Zr2In (C2/m), (001) surface, 6.9 Å film by PBEsol => specific surface energy 1.5 J m-2
ZrNi2Cu (100) (No. 139), 5.7 Å film by HSE03+SOC (remark: doubtful: it includes the strain energy of another functional's geometry) => specific surface energy 2.1 J m-2
Sr2AuN (11-20) (No. 166), 7.6 Å film by PBEsol => specific surface energy 0.7 J m-2
NbWMo3 (110) (No. 107), 6.7 Å film by PET-OMat-S (machine-learned potential) => specific surface energy 2.8 J m-2
LaO2 (010) (No. 38), 3.7 Å film by TM (remark: doubtful: it includes the strain energy of another functional's geometry) => specific surface energy 0.9 J m-2
BaSr2Sc2O6 (I4/mmm), (101) surface, 8.0 Å film by r2SCAN => specific surface energy 0.7 J m-2
TiNb10 (001) (No. 12), 12.3 Å film by MACE-MPA-0 (machine-learned potential) => specific surface energy 2.4 J m-2
L21 ZrNi2Ga (110), 4.3 Å film by LDA (VWN) (remark: doubtful: it includes the strain energy of another functional's geometry) => specific surface energy 1.9 J m-2
MgZr4Cu (101) (No. 123), 12.1 Å film by HISS (remark: doubtful: it includes the strain energy of another functional's geometry) => specific surface energy 1.9 J m-2
WCo3Al2 (P4/mmm), (110) surface, 7.7 Å film by LDA (remark: doubtful: it includes the strain energy of another functional's geometry) => specific surface energy 2.9 J m-2
Ag4Cu (C2/c), (001) surface, 9.2 Å film by PET-OMat-S (machine-learned potential) => specific surface energy 0.8 J m-2
AgCu4 (110) (No. 139), 3.8 Å film by HSE06 (remark: doubtful: it includes the strain energy of another functional's geometry) => specific surface energy 1.2 J m-2
YAg8 (110) (No. 139), 12.4 Å film by SCAN+rVV10 (remark: doubtful: it includes the strain energy of another functional's geometry) => specific surface energy 1.2 J m-2
Zr2Nb2C3 (11-20) (No. 166), 4.8 Å film by PBEsol => specific surface energy 3.0 J m-2
NbV4Mn5 (P4/mmm), (101) surface, 5.6 Å film by HSE06 (remark: doubtful: it includes the strain energy of another functional's geometry) => specific surface energy 3.8 J m-2
AgZn2Ga (P4/mmm), (110) surface, 7.2 Å film by MACE-MPA-0 (machine-learned potential) => specific surface energy 0.4 J m-2
Ca3Ni2Sn4 (C2/m), (010) surface, 4.6 Å film by BEEF-vdW (remark: doubtful: it includes the strain energy of another functional's geometry) => specific surface energy 0.8 J m-2
Zr6ZnSb2 (10-10) (No. 189), 6.6 Å film by LDA (remark: doubtful: it includes the strain energy of another functional's geometry) => specific surface energy 1.8 J m-2
double perovskite Sr2InNbO6 (010) (No. 14), 8.6 Å film by HISS (remark: doubtful: it includes the strain energy of another functional's geometry) => specific surface energy 1.3 J m-2
TaMnFeSn (F-43m), (110) surface, 8.6 Å film by r2SCAN+rVV10 => specific surface energy 1.6 J m-2
Pt6Ni5Si (010) (No. 65), 11.5 Å film by PET-OMat-S (machine-learned potential) => specific surface energy 2.1 J m-2
Rb2CuTaSe4 (010) (No. 70), 17.3 Å film by HSE06 => specific surface energy 0.2 J m-2
BaGdO2 (11-20) (No. 166), 7.1 Å film by PBEsol => specific surface energy 1.1 J m-2
Pt4ZnAl3 (I4/mmm), (100) surface, 4.0 Å film by PBEsol => specific surface energy 1.8 J m-2
KYO2 (11-20) (No. 194), 6.9 Å film by PET-OMat-S+D3(BJ) (machine-learned potential) => specific surface energy 1.2 J m-2
Sc4Au2CuGa (R-3m), (11-20) surface, 11.7 Å film by HSE06 (remark: doubtful: it includes the strain energy of another functional's geometry) => specific surface energy 1.3 J m-2
Ti2V2Mn (I4/mmm), (110) surface, 8.5 Å film by MACE-MPA-0 (machine-learned potential) => specific surface energy 2.1 J m-2
RuPt (11-20) (No. 187), 8.2 Å film by SevenNet-l3i5 (machine-learned potential) => specific surface energy 1.7 J m-2
FePTe (001) (No. 14), 5.5 Å film by r2SCAN => specific surface energy 0.9 J m-2
Ti4Ga5Sn (110) (No. 83), 4.5 Å film by HSE06 (remark: doubtful: it includes the strain energy of another functional's geometry) => specific surface energy 2.0 J m-2
Pb6S5 (110) (No. 12), 11.8 Å film by PET-MAD-S 1.6 (machine-learned potential) => specific surface energy 0.2 J m-2
Sc5Co4Ga (110) (No. 123), 8.8 Å film by r2SCAN => specific surface energy 1.7 J m-2